DFT results

[r²SCAN+rVV10 with HSE06 band edges] AgGaTe2 [#122], Ga vacancy (VGa), in the growth that favours it most: E_form at the VBM (q = 0) = 1.90 eV, E_form at the VBM (q = -3) = 3.13 eV